Computed values

Within rev-vdW-DF2, the reaction CHC* → C2* + H* on Mo(321) is found to have a carbon-hydrogen distance in the activated complex (bond being broken) of 1.43 Å, a magnitude of the TS imaginary frequency with the slab atoms held fixed of 921 1/cm, a transition-state net Bader charge of the adsorbate of -1.57 e and a zero-point vibrational energy correction to the forward reaction barrier of -0.12 eV.

Within rev-vdW-DF2, the surface reaction CH₃C(CH₂)C(CH₂)(CH₃)O_ads → CH₃C(CH)C(CH₂)(CH₃)O_ads + H_ads on single-crystal Ru(0001) is found to have a carbon-hydrogen distance in the activated complex (bond being broken) of 1.62 Å, a magnitude of the TS imaginary frequency with the slab atoms held fixed of 826 1/cm, a transition-state net Bader charge of the adsorbate of -0.97 e and a zero-point vibrational energy correction to the forward reaction barrier of -0.15 eV.

Within rev-vdW-DF2, the surface reaction CH₂CHCH₂O_ads → CH₂CHCHO_ads + H_ads on single-crystal Rh(111) is found to have a carbon-hydrogen distance in the activated complex (bond being broken) of 1.53 Å, a magnitude of the TS imaginary frequency with the slab atoms held fixed of 724 1/cm, a transition-state net Bader charge of the adsorbate of -0.36 e and a zero-point vibrational energy correction to the forward reaction barrier of -0.17 eV.